r2SCAN+rVV10 shifted to the HSE06 gap gives rhombohedral BaSrPBr [R3m, No. 160] a theoretical onset–gap separation (E_onset − E_gap) of 0.04 eV, a direct absorption edge (α = 10 μm⁻¹) of 2.62 eV, a direct-transition absorption coefficient α(589 nm) of 0.67 per μm and an ideal solar cell efficiency for a 0.5 μm thick absorber with direct absorption only of 19.6 %.
r2SCAN+rVV10 shifted to the HSE06 gap gives rhombohedral CdAlBiTe [R3m, No. 160] a theoretical onset–gap separation (E_onset − E_gap) of 0.10 eV, a direct absorption edge (α = 10 μm⁻¹) of 2.11 eV, a direct-transition absorption coefficient α(589 nm) of 9.9 per μm and an ideal solar cell efficiency for a 0.5 μm thick absorber with direct absorption only of 19.4 %.
r2SCAN shifted to the HSE06 gap predicts that trigonal LiAcPuO6 [P312, No. 149] has a theoretical onset–gap separation (E_onset − E_gap) of 0.06 eV, a direct absorption edge (α = 10 μm⁻¹) of 3.33 eV, a direct-transition absorption coefficient α(589 nm) of 0.00 per μm and an ideal solar cell efficiency for a 0.5 μm thick absorber with direct absorption only of 17.7 %.
r2SCAN shifted to the HSE06 gap predicts that BaCu4P10 [R3m] has a theoretical onset–gap separation (E_onset − E_gap) of 0.27 eV, a direct absorption edge (α = 10 μm⁻¹) of 2.43 eV, a direct-transition absorption coefficient α(589 nm) of 5.7 per μm and an ideal solar cell efficiency for a 0.5 μm thick absorber with direct absorption only of 18.3 %.
r2SCAN+rVV10 shifted to the HSE06 gap gives orthorhombic BaTm2S4 [Pnma, No. 62] (remark: 4f levels left out) a theoretical onset–gap separation (E_onset − E_gap) of 0.87 eV, a direct absorption edge (α = 10 μm⁻¹) of 4.08 eV, a direct-transition absorption coefficient α(589 nm) of 0.00 per μm and an ideal solar cell efficiency for a 0.5 μm thick absorber with direct absorption only of 2.0 %.
r2SCAN shifted to the HSE06 gap predicts that orthorhombic CaPdO3 [Cmcm, No. 63] has a theoretical onset–gap separation (E_onset − E_gap) of 0.29 eV, a direct absorption edge (α = 10 μm⁻¹) of 3.05 eV, a direct-transition absorption coefficient α(589 nm) of 0.00 per μm and an ideal solar cell efficiency for a 0.5 μm thick absorber with direct absorption only of 6.9 %.
r2SCAN+rVV10 shifted to the HSE06 gap predicts that triclinic Tl4GeSiSe6 [P1, No. 1] has a theoretical onset–gap separation (E_onset − E_gap) of 0.34 eV, a direct absorption edge (α = 10 μm⁻¹) of 2.39 eV, a direct-transition absorption coefficient α(589 nm) of 1.0 per μm and an ideal solar cell efficiency for a 0.5 μm thick absorber with direct absorption only of 18.2 %.
r2SCAN+rVV10 shifted to the HSE06 gap gives orthorhombic BaCaMgAsP [Cmc21, No. 36] a theoretical onset–gap separation (E_onset − E_gap) of 0.58 eV, a direct absorption edge (α = 10 μm⁻¹) of 2.49 eV, a direct-transition absorption coefficient α(589 nm) of 2.0 per μm and an ideal solar cell efficiency for a 0.5 μm thick absorber with direct absorption only of 19.2 %.
r2SCAN shifted to the HSE06 gap predicts that Li7MnN4 [P42/nmc] has a theoretical onset–gap separation (E_onset − E_gap) of 0.24 eV, a direct absorption edge (α = 10 μm⁻¹) of 2.74 eV, a direct-transition absorption coefficient α(589 nm) of 0.00 per μm and an ideal solar cell efficiency for a 0.5 μm thick absorber with direct absorption only of 9.3 %.
r2SCAN+U shifted to the HSE06 gap predicts that orthorhombic AgMnPdO4 [Imma, No. 74] has a theoretical onset–gap separation (E_onset − E_gap) of 0.49 eV, a direct absorption edge (α = 10 μm⁻¹) of 2.04 eV, a direct-transition absorption coefficient α(589 nm) of 9.0 per μm and an ideal solar cell efficiency for a 0.5 μm thick absorber with direct absorption only of 16.9 %.
r2SCAN+rVV10 shifted to the HSE06 gap predicts that Cs2GdScSe4 [P-3m1] has a theoretical onset–gap separation (E_onset − E_gap) of 0.53 eV, a direct absorption edge (α = 10 μm⁻¹) of 3.10 eV, a direct-transition absorption coefficient α(589 nm) of 0.00 per μm and an ideal solar cell efficiency for a 0.5 μm thick absorber with direct absorption only of 5.0 %.
r2SCAN shifted to the HSE06 gap gives monoclinic SmDyEr2N4 [P2/m, No. 10] (remark: 4f levels left out) a theoretical onset–gap separation (E_onset − E_gap) of 0.28 eV, a direct absorption edge (α = 10 μm⁻¹) of 1.27 eV, a direct-transition absorption coefficient α(589 nm) of 21 per μm and an ideal solar cell efficiency for a 0.5 μm thick absorber with direct absorption only of 22.1 %.
r2SCAN shifted to the HSE06 gap gives rhombohedral K3MnCrO8 [R3m, No. 160] a theoretical onset–gap separation (E_onset − E_gap) of 0.13 eV, a direct absorption edge (α = 10 μm⁻¹) of 2.26 eV, a direct-transition absorption coefficient α(589 nm) of 0.043 per μm and an ideal solar cell efficiency for a 0.5 μm thick absorber with direct absorption only of 11.7 %.
r2SCAN+rVV10 shifted to the HSE06 gap gives Fr3Rb2AuSb2 [R-3m] a theoretical onset–gap separation (E_onset − E_gap) of 0.51 eV, a direct absorption edge (α = 10 μm⁻¹) of 2.02 eV, a direct-transition absorption coefficient α(589 nm) of 11 per μm and an ideal solar cell efficiency for a 0.5 μm thick absorber with direct absorption only of 18.0 %.
r2SCAN+rVV10 shifted to the HSE06 gap gives monoclinic TlScGeSe3 [P21/m, No. 11] a theoretical onset–gap separation (E_onset − E_gap) of 0.31 eV, a direct absorption edge (α = 10 μm⁻¹) of 2.00 eV, a direct-transition absorption coefficient α(589 nm) of 11 per μm and an ideal solar cell efficiency for a 0.5 μm thick absorber with direct absorption only of 22.5 %.
r2SCAN shifted to the HSE06 gap gives monoclinic LiBa4Pu3O12 [C2/m, No. 12] a theoretical onset–gap separation (E_onset − E_gap) of 0.42 eV, a direct absorption edge (α = 10 μm⁻¹) of 3.26 eV, a direct-transition absorption coefficient α(589 nm) of 0.00 per μm and an ideal solar cell efficiency for a 0.5 μm thick absorber with direct absorption only of 4.4 %.